Calculated properties

* low-density a-InGaZnO4 model with ρ = 5.53 g·cm⁻³, Ga atom (bonded to 4 O; 3.86 Å from the defect) at an O vacancy holding two H (charge 0; as two H on metals; the missing O was bonded to 1 In, 1 Ga and 1 Zn; nearest metals Zn at 2.6 Å, In at 2.6 Å, Ga at 2.7 Å, Zn at 2.9 Å and Zn at 3.2 Å): HSE06 on r2SCAN geometries (remark: such values missed their lab check; a learned potential made the glass) nuclear quadrupole coupling constant C_Q of ⁷¹Ga 14.4 MHz
* CF4 adsorbed on Si(111) with monolayer CH3 termination of the top Si atoms, not dissociated, surface concentration 0.87E14 cm-2: r2SCAN+rVV10 (remark: not checked against measurements) ΔE_ads (negative means binding) -0.16 eV
* polar orthorhombic (Pca21) HfO2 with Ba on 3.12% of the cation sites and Nb on 6.25% of the cation sites, stress-free, one quasi-random Hf29Nb2BaO64 cell, single domain, axis 1 the long one and 3 along the polarization as counted from fluorite: HSE06 hybrid DFT (remark: not checked against measurements) piezoelectric modulus e33 -1.43 C/m², piezoelectric modulus e31 -2.44 C/m², piezoelectric modulus e32 -1.57 C/m², piezoelectric modulus e15 -0.31 C/m², piezoelectric modulus e24 0.67 C/m²
* SiH3(NMe2) adsorbed on bare NiSi(010), in the setting Pnma, whose b is the shortest axis, coverage 0.89 per nm², intact: r2SCAN+rVV10 (remark: not checked against measurements; the thin slab distorts; the surface is metastable, as it has a lower form) ΔE_ads (negative means binding) -2.26 eV
* H at an interstitial site in amorphous In-Ga-Zn oxide (In:Ga:Zn = 2:1:1 at. ratio), 171-atom model no. 8: HSE06 (relaxed in HSE06) (remark: a learned potential made the glass; the activation energy is too high, to judge by measurements) activation energy for long-range migration out of the deepest trap site, charge +1 1.57 eV
* Ta (space group Im-3m), free-standing 0.7 nm thick (110) film, 3 atomic layers, with 6.5 Cl atoms/nm² adsorbed in an ordered layer on the top face, 300 K, current along [1-1-1]: PBEsol on rescaled r2SCAN geometries (remark: not checked against measurements) ballistic conductance per unit width 9.35 G₀/nm, ballistic Landauer conductance per cross-sectional area G/A 1.04 ×10¹⁵ S/m², Sharvin conductance per unit area relative to the bulk value 0.578, conductivity relative to bulk at the same constant relaxation time 0.401, ballistic conductance ratio G/G_clean (same crystallographic direction) 0.714
* amorphous SiO2 surface bearing 4.1 OH groups per nm², reaction Ru(tmm)(CO)3 → Ru(tmm)(CO)2* + CO (Ru(tmm)(CO)3 = tricarbonyl(trimethylenemethane)ruthenium) at a full inhibitor layer of methanesulfonic acid (bound by MeSO3H + OH* → CH3SO3* + H2O; 3.4 per nm²), less one molecule per cell,, 1.45 nm² slab cell, gas phase at 10 Pa: transition-state theory on ωB97M-V//r2SCAN+rVV10 (remark: not checked against measurements; one patch of a glass that a learned potential made; the slab has a lower form; with estimated vibrations) activation energy for reaction out of the adsorbed state from the Arrhenius equation at 250 °C 1.66 eV, log10 of the forward rate constant from the adsorbed state (s⁻¹) at 250 °C -4.1, decadic logarithm of the reaction probability per incident molecule at 250 °C -14.4
* clean W(110) surface, reaction MoCl5 → MoCl4* + Cl* at a full inhibitor layer of butylamine (bound by BuNH2 → C4H10N* + ½ H2; 6.1 per nm²), less one molecule per cell,, 1.48 nm² slab cell, gas phase at 10 Pa: transition-state theory on r2SCAN+rVV10 (remark: not checked against measurements; from a constrained structure, not a true saddle; other bonds change too; the adsorbed precursor is ionized, so this holds only at about one per cell; the inhibitors move aside, over an unknown barrier; the top may be a constrained point on the way into the layer; with estimated vibrations) log10 of the net rate per site in s⁻¹ at 250 °C, ignoring competing reactions 2.8, log10 of the net rate per site in s⁻¹ at 400 °C, ignoring competing reactions 4.0, log10 of the net rate per site in s⁻¹ at 550 °C, ignoring competing reactions 3.7
* interstitial H in amorphous In-Ga-Zn oxide (In:Ga:Zn = 4:2:3), mean over sites: DD-PBE0 + transition-state theory with r2SCAN prefactors (remark: a learned potential made the glass; not checked against measurements; in r2SCAN it would probably ionise first at some sites) log10 of the hop rate (s⁻¹) for the lowest-barrier H jump between metal atoms, charge state -1, 100 °C 2.7, log10 of the hop rate (s⁻¹) for the lowest-barrier H jump between metal atoms, charge state -1, 250 °C 5.6, log10 of the hop rate (s⁻¹) for the lowest-barrier H jump between metal atoms, charge state -1, 400 °C 7.3
* fcc Al(111) / C54 TiSi2(001) junction, listed from the bottom up, matched at 3:1 surface cells, strained by up to 1.5%, close-packed rows parallel, with a the shortest axis and c the longest: r2SCAN meta-GGA (remark: an idealized interface) interface plane spacing, Al (lower) / TiSi2 (upper) 2.19 angstrom, shortest Al-Si distance between the lower Al and the upper TiSi2 2.67 angstrom, shortest Al-Ti distance between the lower Al and the upper TiSi2 2.75 angstrom
* gas-phase reaction Mo(OMe)5 → Mo(OMe)4 + OMe: a collision-limit estimate on r2SCAN-D4//PBE0-D3(BJ) (remark: not checked against measurements; a ground state's spin is unsure) maximum possible log10 k∞ at 200 °C, k∞ in s⁻¹ -16.4, maximum possible log10 k∞ at 300 °C, k∞ in s⁻¹ -10.5, maximum possible log10 k∞ at 400 °C, k∞ in s⁻¹ -6.3
* zinc blende Ge0.5Si0.5, Si-site Gd (Gd_Si): r2SCAN with HSE06 band edges (remark: this method missed its lab check) highest stable charge q 1 e, lowest thermodynamically stable charge state -1 e